B2 AuZn (No. 221), +4.5% shear strain between [001] and [110] by r2SCAN → electronic DOS in a window of about ±0.2 eV centered on the Fermi energy 0.226 states/eV per atom, ⟨v$_F$⟩ 15.71 10⁵ m/s, strain-induced change in total energy 5.916 meV per atom, shear stress 2.520 GPa
CaZn$_2$ (No. 191), -2% biaxial strain in the (0001) plane by r2SCAN → electronic DOS in a window of about ±0.2 eV centered on the Fermi energy 0.622 states/eV per atom, ⟨v$_F$⟩ 6.901 10⁵ m/s, average in-plane normal stress (+ tensile, − compressive) -1.520 GPa
LaAg2 (P6/mmm), on the lattice of LaCu2 by LDA → electronic DOS in a window of about ±0.2 eV centered on the Fermi energy 0.597 states/eV per atom, ⟨v$_F$⟩ 5.638 10⁵ m/s
CsLaIrO$_4$ (No. 107) by rSCAN → electronic DOS in a window of about ±0.2 eV centered on the Fermi energy 0.680 states/eV per atom
WRe2 (Fmmm) by PBEsol → electronic DOS in a window of about ±0.2 eV centered on the Fermi energy 0.904 states/eV per atom, ⟨v$_F$⟩ 6.709 10⁵ m/s
LiAl (No. 123) by PBEsol → electronic DOS in a window of about ±0.2 eV centered on the Fermi energy 0.258 states/eV per atom, ⟨v$_F$⟩ 10.93 10⁵ m/s
MoRuN (No. 119), at 8 GPa by r2SCAN+rVV10 → electronic DOS in a window of about ±0.2 eV centered on the Fermi energy 0.773 states/eV per atom
InGaSbAs (P3m1) by PBE → electronic DOS in a window of about ±0.2 eV centered on the Fermi energy 0.120 states/eV per atom
PdNi (No. 166), on the lattice of CoNi by r2SCAN → electronic DOS in a window of about ±0.2 eV centered on the Fermi energy 0.821 states/eV per atom, ⟨v$_F$⟩ 4.546 10⁵ m/s, DOS spin polarization near E$_F$ -62.03 %, largest single-site spin moment (m$_{max}$) 0.781 Bohr magnetons
IrCo$_2$Si$_6$ (No. 164), at 5 GPa by PBEsol → electronic DOS in a window of about ±0.2 eV centered on the Fermi energy 0.326 states/eV per atom
L1₁-ordered PtCu, -0.5% biaxial strain in the (0001) plane by PBEsol (remark: doubtful) → electronic DOS in a window of about ±0.2 eV centered on the Fermi energy 0.415 states/eV per atom
InH$_2$F (No. 123), -0.75% uniaxial strain along [001] by optB86b-vdW → electronic DOS in a window of about ±0.2 eV centered on the Fermi energy 0.066 states/eV per atom
InGa$_4$P$_2$Sb$_3$ (No. 160), -1.5% biaxial strain in the (0001) plane by PBEsol → electronic DOS in a window of about ±0.2 eV centered on the Fermi energy 0.030 states/eV per atom, strain-induced change in total energy 5.143 meV per atom, average in-plane normal stress (+ tensile, − compressive) -2.062 GPa
ZrReS$_2$Te$_2$ (No. 187), at 1 GPa by LDA (VWN) → electronic DOS in a window of about ±0.2 eV centered on the Fermi energy 0.943 states/eV per atom
Pd4GeSi3 (R3), on the lattice of Co4GeSi3 by PBEsol → electronic DOS in a window of about ±0.2 eV centered on the Fermi energy 0.258 states/eV per atom
RhSi (No. 14) by PBE → electronic DOS in a window of about ±0.2 eV centered on the Fermi energy 0.099 states/eV per atom
Ni$_2$GaSb (No. 31), +3.6% biaxial strain in the (001) plane by r2SCAN → electronic DOS in a window of about ±0.2 eV centered on the Fermi energy 0.316 states/eV per atom
ReNi$_4$ (No. 87) by WC (remark: doubtful) → electronic DOS in a window of about ±0.2 eV centered on the Fermi energy 0.587 states/eV per atom
fcc W by PBE → electronic DOS in a window of about ±0.2 eV centered on the Fermi energy 1.290 states/eV per atom, ⟨v$_F$⟩ 4.718 10⁵ m/s
MnCoB$_8$ (No. 10), +1.5% biaxial strain in the (001) plane by PBE → electronic DOS in a window of about ±0.2 eV centered on the Fermi energy 0.346 states/eV per atom, DOS spin polarization near E$_F$ 0.45 %, largest single-site spin moment (m$_{max}$) 0.601 Bohr magnetons, strain-induced change in total energy 4.666 meV per atom, average in-plane normal stress (+ tensile, − compressive) 6.949 GPa
MnZn$_3$ (No. 187) by LDA (remark: not the ground state) → electronic DOS in a window of about ±0.2 eV centered on the Fermi energy 0.590 states/eV per atom, ⟨v$_F$⟩ 3.039 10⁵ m/s, DOS spin polarization near E$_F$ 28.68 %, largest single-site spin moment (m$_{max}$) 1.297 Bohr magnetons; vs lab value: MnZn3 (α): ordered moment = 2.5 μB (for Mn, neutron diffraction)
Ni$_2$Ga$_3$ (No. 164) by PBE → electronic DOS in a window of about ±0.2 eV centered on the Fermi energy 0.296 states/eV per atom, free-carrier plasma energy averaged over all directions 5.330 eV, ω$_p$ (basal plane) 5.739 eV, unscreened plasma frequency along c 4.399 eV, product of resistivity and electron mean free path, averaged over directions 13.19 10⁻¹⁶ Ω m², ρλ perpendicular to the c-axis 11.54 10⁻¹⁶ Ω m²
AlCNi$_3$ (No. 221) by PBE → electronic DOS in a window of about ±0.2 eV centered on the Fermi energy 0.410 states/eV per atom
MgSnPAs (R3m) by PBE+SOC (remark: doubtful) → electronic DOS in a window of about ±0.2 eV centered on the Fermi energy 0.117 states/eV per atom